Computed values

SnCaBa₂Te₄ [P2/m, #10] / MVS / directional harmonic mean hole mass ⟨1/m_h*⟩⁻¹: 0.680 m_0
NaGeP [R3m, #160] / LDA / directional harmonic mean hole mass ⟨1/m_h*⟩⁻¹: 0.416 m_0 / G_Hill: 28.86 GPa / Young's modulus (Voigt–Reuss–Hill average): 71.19 GPa / elastic stiffness constant C11: 113.0 GPa / elastic stiffness constant C12: 22.99 GPa